DFT results

rock salt ZnO by GW (G0W0@PBE) → calculated electronic band gap 2.16 eV; vs experiment: ZnO (wurtzite, P63mc): band gap 3.37 eV
Sc2InN3 (space group P-3m1), (0001) in-plane biaxial strain of -2.4% by DFT (PBE) → atomic volume 11.5 Å³ per atom
α-Sn, ε_[001] = +1.6%, uniaxial by DFT (PBEsol) → mean density of states in a window of roughly ±0.2 eV centred on EF 0.069 states/eV per atom, energy relative to the unstrained structure 1.071 meV atom⁻¹, stress along the uniaxial loading direction (positive for tension) 0.636 GPa
spinel ZnGa2O4 (space group Fd-3m) by DFT (r2SCAN) → E_f -2.01 eV per atom
W2MoO9 (space group P-3m1), +1.2% biaxial strain in the (0001) plane by DFT (PBE) → lattice constant a 5.479 Å, cell length c 6.538 Å, theoretical density 5.936 g/cm3, average nearest-neighbor distance 1.918 Å, minimum distance from W to its nearest neighbors 1.923 Å, maximum distance from W to its first-shell neighbors 1.924 Å
B2 PdMn (space group Pm-3m) by DFT (PBE) (remark: not the ground state; doubtful) → mean Fermi speed 5.102 10⁵ m/s
ordered Ta0.5Nb0.5VSi2 (space group Pmmm) by PET-MAD-S 1.6 (machine-learned potential) → atomic volume 14.3 Å³ per atom
ZrS2 (space group P2_1/c), ε_[001] = +1.5%, uniaxial by DFT (PBE) → conduction-band effective mass 0.56 mₑ
ordered ScGa0.5Al0.5 (space group Cmmm), (100) in-plane biaxial strain of +0.8% by DFT (PBE) → atomic volume 19.3 Å³ per atom
pyrite-type PtP2 (space group Pa-3), +1.5% biaxial strain in the (001) plane by DFT (PBEsol) (remark: doubtful) → hole conductivity effective mass (directional harmonic mean) 0.224 mₑ
ordered MgIn0.5Al1.5O4 (space group Cm) by PBEsol+D3 → calculated electronic band gap 2.98 eV
ordered Ta0.5Nb0.5N (space group P2/m) by PET-OMAD-S (machine-learned potential) → shear modulus (VRH average) 128.1 GPa, VRH Young's modulus 337.1 GPa, Voigt-Reuss-Hill Poisson ratio ν_VRH 0.316, longitudinal wave speed cL in a polycrystal 6.315 km/s, vt (polycrystal) 3.275 km/s, Debye temperature from elastic constants 498.5 K